We ran DD-PBE0 on r2SCAN geometries on interstitial In in amorphous La$_2$O$_3$ (charge +2, Fermi level at mid-gap, mean over cells' lowest sites) (remark: not checked against measurements; a learned potential made the glass; an electronic state is unsure; the glass settled further in some cells; this method may prefer other sites) and found that its solution energy (against a free In atom) is -2.08 eV. When a single Zr atom inserted into an amorphous SiCN:H network with 39 at.% H (charge +2, Fermi level at mid-gap, mean over cells' lowest sites) is calculated with PBEsol on r2SCAN geometries (remark: not checked against measurements; the glass is a bond-switching model), the solution energy (against bulk Zr) is 2.03 eV and the solution energy (against a free Zr atom) is -4.76 eV. When one He atom in amorphous-phase WO$_3$ (at one cell's lowest site, centred 3.01 Å from the nearest atom of the undisturbed glass, closest contact He to O 3.02 Å) is calculated with r2SCAN on r2SCAN+rVV10 geometries (remark: not checked against measurements; a learned potential made the glass; its cells are open ones, with large voids), the solution energy (from the free gas, negative if bound) is 0.00 eV. When one N2 molecule in amorphous-phase As$_2$Se$_3$ (at one cell's lowest site, centred 2.76 Å from the nearest atom of the undisturbed glass, closest contact N to Se 3.13 Å) is calculated with r2SCAN on r2SCAN+rVV10 geometries (remark: not checked against measurements; a learned potential made the glass), the solution energy (from the free gas, negative if bound) is 0.30 eV. When In$_{\mathrm{i}}$ in HfC (space group Fm$\bar{3}$m) is calculated with PBEsol on r2SCAN geometries (remark: not checked against measurements; it pushes an atom of C off its site), the solution energy (against bulk In) is 9.44 eV. We ran PBE0-D3(BJ) on r2SCAN+rVV10 geometries on one Kr atom in amorphous LaAlO3 (at one cell's lowest site, centred 2.52 Å from the nearest atom of the undisturbed glass, closest contact Kr to O 2.76 Å) (remark: not checked against measurements; a learned potential made the glass) and found that its solution energy (from the free gas, negative if bound) is 1.17 eV. We ran PBEsol on r2SCAN geometries on interstitial Zr in amorphous Ti$_{47}$N$_{33}$O$_{20}$ (relaxed from the largest voids, mean over sites) (remark: not checked against measurements; a learned potential made the glass) and found that its solution energy (against bulk Zr) is -1.55 eV. When Ca on Al's site in CuAl2 (space group I4/mcm) (rich limits set by the pure elements or spontaneous vacancies, ignoring other compounds) is calculated with r²SCAN (remark: not checked against measurements), the solution energy (Cu-rich, Ca from bulk Ca) is -0.04 eV and the solution energy (Al-rich, Ca from bulk Ca) is 0.20 eV. When the S–vacancy complex in Co (space group Fm$\bar{3}$m) (ferromagnetic, S next to 12 Co, including the vacancy's formation, S taken from H2S with release of H2) is calculated with RPBE (remark: not checked against measurements), the solution energy (without zero-point energy) is 1.23 eV. We ran PBEsol on r2SCAN geometries on a vanadium substitutional on osmium in OsAl (space group Pm$\bar{3}$m) (remark: not checked against measurements) and found that its solution energy (against bulk V and bulk Os) is 0.42 eV. When Zr$_{\mathrm{Pd}}$ in Pd$_2$Si (space group P$\bar{6}$2m) (the lowest of the inequivalent sites, rich limits set by the pure elements or spontaneous vacancies, ignoring other compounds) is calculated with optB86b-vdW on r2SCAN geometries (remark: not checked against measurements; the whole cell distorts, so it may depend on the cell's size), the solution energy (Pd-rich, Zr from bulk Zr) is -0.32 eV and the solution energy (Si-rich, Zr from bulk Zr) is -1.33 eV. When an extra Mn atom in amorphous Si3N4 (charge +2, Fermi level at mid-gap, mean over cells' lowest sites) is calculated with r2SCAN+rVV10 on r2SCAN geometries (remark: not checked against measurements; a learned potential made the glass; the guest binds to a flaw of the glass in some cells; the glass settled further in some cells), the solution energy (against bulk Mn) is 0.58 eV and the solution energy (against a free Mn atom) is -2.87 eV. We ran PBEsol on r2SCAN geometries on Nb on Si's site in Ni3Si (space group Pm-3m) (rich limits set by the pure elements or spontaneous vacancies, ignoring other compounds) (remark: not checked against measurements) and found that its solution energy (Ni-rich, Nb from bulk Nb) is -0.91 eV and its solution energy (Si-rich, Nb from bulk Nb) is 1.20 eV. We ran r2SCAN+rVV10 on rescaled r2SCAN geometries on N bound to the Ti vacancy in TiB$_2$ (space group P6/mmm) (N next to 2 B, including the vacancy's formation, N taken from N2 gas, removed Ti referred to the pure element) (remark: not checked against measurements) and found that its solution energy (without zero-point energy) is 7.97 eV and its solution energy (with zero-point energy from r2SCAN) is 7.99 eV. When Bi$_{\mathrm{N}}$ in NbN (space group P$\bar{6}$m2) is calculated with optB86b-vdW on r2SCAN geometries (remark: not checked against measurements), the solution energy (against bulk Bi and N2) is 12.49 eV. When interstitial Mo in amorphous Y$_2$O$_3$ (charge +6, Fermi level at mid-gap, mean over cells' lowest sites) is calculated with HSE06 on r2SCAN geometries (remark: not checked against measurements; a learned potential made the glass; the glass settled further in some cells), the solution energy (against a free Mo atom) is -3.72 eV. We ran optB86b-vdW on r2SCAN geometries on a vanadium substitutional on molybdenum in MoN (space group Pnma) (remark: not checked against measurements; the perfect host can distort, which makes this less sure) and found that its solution energy (against bulk V and bulk Mo) is -1.26 eV. When Li$_{\mathrm{i}}$ in NiSi$_2$ (space group Fm$\bar{3}$m) is calculated with r²SCAN (remark: not checked against measurements), the solution energy (against bulk Li) is 0.74 eV. When Ti$_{\mathrm{i}}$ in Ta$_2$C (space group P$\bar{3}$m1) is calculated with PBEsol on r2SCAN geometries (remark: not checked against measurements; a lower, disordered structure isn't counted), the solution energy (against bulk Ti) is 6.57 eV. We ran PBEsol on rescaled r2SCAN geometries on F$_{\mathrm{i}}$ in Ti$_2$AlC (space group P6$_3$/mmc) (most stable site, F next to 3 Al and 2 Ti, F taken from HF with release of H2) (remark: not checked against measurements) and found that its solution energy (without zero-point energy) is -0.19 eV and its solution energy (with zero-point energy from r2SCAN) is -0.27 eV. When In$_{\mathrm{N}}$ in HfN (space group Fm$\bar{3}$m) (rich limits set by the pure elements or spontaneous vacancies, ignoring other compounds) is calculated with r²SCAN (remark: not checked against measurements), the solution energy (Hf-rich, In from bulk In) is 7.90 eV and the solution energy (N-rich, In from bulk In) is 8.79 eV. We ran r2SCAN+rVV10 on rescaled r2SCAN geometries on Ar bound to the Zr vacancy in ZrSi$_2$ (space group Cmcm) (Ar next to 10 Si, including the vacancy's formation, Ar taken from Ar gas, removed Zr referred to the pure element) (remark: not checked against measurements) and found that its solution energy (without zero-point energy) is 8.37 eV and its solution energy (with zero-point energy from r2SCAN) is 8.41 eV. When P bound to the Mo vacancy in Mo$_3$Si (space group Pm$\bar{3}$n) (P next to 6 Mo and 3 Si, including the vacancy's formation, P taken from PH3 with release of H2, removed Mo referred to the pure element) is calculated with r²SCAN (remark: not checked against measurements), the solution energy (without zero-point energy) is 1.40 eV and the solution energy (with zero-point energy) is 1.21 eV. When La$_{\mathrm{Os}}$ in Os (space group P6$_3$/mmc) is calculated with PBEsol on r2SCAN geometries (remark: not checked against measurements; may not be converged with the cell's size), the solution energy (against bulk La) is 4.55 eV. When Fe on Hf's site in HfB2 (space group P6/mmm) is calculated with PBEsol on r2SCAN geometries (remark: not checked against measurements; may not be converged with the cell's size), the solution energy (against bulk Fe and bulk Hf) is 4.07 eV. We ran r²SCAN on Ta$_{\mathrm{Si}}$ in NbSi$_2$ (space group P6$_2$22) (rich limits set by the pure elements or spontaneous vacancies, ignoring other compounds) (remark: not checked against measurements) and found that its solution energy (Nb-rich, Ta from bulk Ta) is 1.18 eV and its solution energy (Si-rich, Ta from bulk Ta) is 1.98 eV. When In$_{\mathrm{N}}$ in TiAlN$_2$ (space group I4$_1$/amd) (an ordered alloy) is calculated with r²SCAN (remark: not checked against measurements), the solution energy (against bulk In and N2) is 14.35 eV. We ran PBEsol on r2SCAN geometries on a single Mo atom inserted into an amorphous SiCN:H network with 21 at.% H (charge +3, Fermi level at mid-gap, mean over cells' lowest sites) (remark: not checked against measurements; the glass is a bond-switching model; the guest binds to a flaw of the glass in some cells; the glass settled further in some cells) and found that its solution energy (against bulk Mo) is 4.84 eV and its solution energy (against a free Mo atom) is -2.28 eV. We ran r²SCAN on Fe on C's site in Ta2AlC (space group P63/mmc) (remark: not checked against measurements) and found that its solution energy (against bulk Fe and diamond) is 6.02 eV. We ran RPBE on r2SCAN geometries on Pt$_{\mathrm{Ti}}$ in TiSi$_2$ (space group Cmcm) (rich limits set by the pure elements or spontaneous vacancies, ignoring other compounds) (remark: not checked against measurements) and found that its solution energy (Ti-rich, Pt from bulk Pt) is 2.20 eV and its solution energy (Si-rich, Pt from bulk Pt) is 0.83 eV. When Br bound to the N vacancy in WN (space group Pm$\bar{3}$m) (Br next to 4 W and 8 N, including the vacancy's formation, Br taken from Br2 gas, removed N referred to the pure element) is calculated with r2SCAN+rVV10 on rescaled r2SCAN geometries (remark: not checked against measurements; the small cell strains the trapped impurity, raising its energy), the solution energy (without zero-point energy) is 5.38 eV and the solution energy (with zero-point energy from r2SCAN) is 5.42 eV. When B$_{\mathrm{i}}$ in Ta (space group P4$_2$/mnm) (most stable site, B next to 7 Ta, B taken from B2H6 with release of H2) is calculated with r2SCAN+rVV10 on rescaled r2SCAN geometries (remark: the same calculation in r2SCAN missed its lab check on heats of solution), the solution energy (without zero-point energy) is -0.39 eV and the solution energy (with zero-point energy from r2SCAN) is -0.73 eV.